Task: estimate the r²SCAN result for a neutral Ba interstitial in BaBiSe3 [P-1] (30-atom cell, from the pure elements).
Answer: formation energy E_f -1.21 eV

Q: What does rVV10 give for the point defect Te_W^× (site 3 of 4) in monoclinic W4STe7 [Cm, #8] (24-atom supercell, elemental reference states)?
A: The formation energy E_f is 2.73 eV.

Task: estimate the MACE-MPA-0 (machine-learned potential) result for the point defect Va_Zr^× (4-fold site) in monoclinic zirconium titanium nitride (Zr2TiN2) [C2/m, #12] (30-atom supercell, elemental reference states).
Answer: formation energy E_f 3.37 eV

Task: estimate the rev-vdW-DF2 result for a neutral Hf vacancy in HfZr2TiN4 [C2/m] (32-atom cell, from the pure elements) (remark: doubtful: it includes the strain energy of another functional's geometry).
Answer: formation energy E_f 3.45 eV

Task: estimate the MACE-MPA-0 (machine-learned potential) result for the point defect Zn_Ge^× in tetragonal copper zinc germanide (Cu9Zn2Ge) [P4/mmm, #123] (48-atom supercell, elemental reference states).
Answer: formation energy E_f -0.29 eV

Q: What does r2SCAN+D3(BJ)-ATM give for the point defect Zn_Ca^× in hexagonal Ca-Mg-Zn compound Ca2MgZn3 [P63/mmc, #194] (36-atom supercell, elemental reference states)?
A: The formation energy E_f is 0.83 eV.

Q: What does PET-OMat-S (machine-learned potential) give for the point defect Cr_Nb^× in tetragonal CrNbCN [P4/mmm, #123] (32-atom supercell, elemental reference states)?
A: The formation energy E_f is 1.50 eV.

Q: What does r²SCAN give for the point defect Ga_Al^× (site 5 of 6) in rhombohedral GaAl6N3P4 [R3m, #160] (42-atom supercell, elemental reference states)?
A: The formation energy E_f is 0.43 eV.

Task: estimate the HSE06 result for the point defect Va_Zn^× (site 1 of 4) in trigonal Hf-Zr-Zn compound HfZr3Zn8 [P3m1, #156] (36-atom supercell, elemental reference states) (remark: doubtful: it includes the strain energy of another functional's geometry).
Answer: formation energy E_f 2.00 eV

Task: estimate the r2SCAN+SOC result for the point defect Si_Ga^× (4-fold site) in tetragonal barium gallium silicide (BaGa3Si) [I4mm, #107] (45-atom supercell, elemental reference states) (remark: doubtful: it includes the strain energy of another functional's geometry).
Answer: formation energy E_f 0.71 eV

Task: estimate the LDA result for the point defect S_Cu^× in orthorhombic cesium copper sulfide (CsCuS) [Cmcm, #63] (36-atom supercell, elemental reference states) (remark: doubtful: it includes the strain energy of another functional's geometry).
Answer: formation energy E_f 0.39 eV

Q: What does BEEF-vdW give for the point defect Va_La^× in trigonal lanthanum yttrium oxide (La2YO3) [P-3m1, #164] (24-atom supercell, elemental reference states) (remark: doubtful: it includes the strain energy of another functional's geometry)?
A: The formation energy E_f is 1.06 eV.

Q: What does r2SCAN+D3(BJ)-ATM give for the point defect Va_Ti^× (site 2 of 3) in orthorhombic Ti-In compound Ti5In6 [Immm, #71] (33-atom cell, Ti-rich growth conditions)?
A: The formation energy E_f is -0.57 eV.

Task: estimate the MACE-MPA-0 (machine-learned potential) result for the point defect Mg_Ir^× in tetragonal Mg-Ta-Ir compound MgTaIr2 [P4/mmm, #123] (32-atom supercell, elemental reference states).
Answer: formation energy E_f 1.48 eV

Q: What does OFR2 give for the point defect Va_Sr^× in cubic strontium niobium oxide (Sr3Nb4O12) [Im-3, #204] (38-atom supercell, elemental reference states) (remark: doubtful: it includes the strain energy of another functional's geometry)?
A: The formation energy E_f is 3.82 eV.

Task: estimate the rMS-RPBEl result for the point defect Ta_Cr^× in rhombohedral Ta-Cr-Fe compound Ta2CrFe3 [R-3m, #166] (24-atom supercell, elemental reference states) (remark: doubtful: it includes the strain energy of another functional's geometry).
Answer: formation energy E_f -0.34 eV